{"formula": "Mn2CSb", "sg": "P6_3/mmc, No. 194", "xc": "r²SCAN+SOC", "density of states within about 0.2 eV of the Fermi energy [states/eV per atom]": 0.472, "largest atomic spin magnetic moment [Bohr magnetons]": 2.800, "largest magnitude of the atomic orbital moment μL [Bohr magnetons]": 0.017}
{"formula": "PtCo4Ni3", "sg": "Pmm2", "xc": "PBEsol", "density of states within about 0.2 eV of the Fermi energy [states/eV per atom]": 1.125, "electron spin polarization in an energy window around EF [%]": -69.39, "largest atomic spin magnetic moment [Bohr magnetons]": 1.761}
{"formula": "TiPt2S2Se4", "sg": "P-3m1, No. 164", "case": "(0001)-plane biaxial strain: +2%, cell clamped out of plane", "xc": "vdW-DF-cx", "density of states within about 0.2 eV of the Fermi energy [states/eV per atom]": 0.331, "strain energy Es [meV per atom]": 9.073, "⟨σ∥⟩ (tension positive) [GPa]": 3.432}
{"formula": "Ti-Ru compound Ti3Ru", "sg": "Fm-3m, No. 225", "xc": "vdW-DF-cx", "density of states within about 0.2 eV of the Fermi energy [states/eV per atom]": 1.679, "⟨vF⟩ [10⁵ m/s]": 2.881, "electron spin polarization in an energy window around EF [%]": -10.12, "largest atomic spin magnetic moment [Bohr magnetons]": 0.734}
{"formula": "Ni-Mn-Fe compound Ni4Mn3Fe", "sg": "I4/mmm, No. 139", "xc": "r2SCAN", "remark": "doubtful: it relaxed to a cell whose proportions differ from the given one's by over 8%", "density of states within about 0.2 eV of the Fermi energy [states/eV per atom]": 0.623, "electron spin polarization in an energy window around EF [%]": -51.45, "largest atomic spin magnetic moment [Bohr magnetons]": 3.855}
{"formula": "Z-phase NbCrN", "case": "-0.8% biaxial strain parallel to (100)", "xc": "r2SCAN", "density of states within about 0.2 eV of the Fermi energy [states/eV per atom]": 0.363, "strain energy Es [meV per atom]": 2.554, "⟨σ∥⟩ (tension positive) [GPa]": -4.514}
{"formula": "V-Re compound V2Re7", "sg": "P-3m1, No. 164", "case": "-2.4% biaxial strain parallel to (0001)", "xc": "r2SCAN", "density of states within about 0.2 eV of the Fermi energy [states/eV per atom]": 0.706, "strain energy Es [meV per atom]": 32.92, "⟨σ∥⟩ (tension positive) [GPa]": -15.77}
{"formula": "rocksalt VC", "sg": "Fm-3m, No. 225", "xc": "PBEsol", "density of states within about 0.2 eV of the Fermi energy [states/eV per atom]": 0.550, "⟨vF⟩ [10⁵ m/s]": 4.783, "total energy with respect to the Cmcm structure [meV per atom]": -422.2}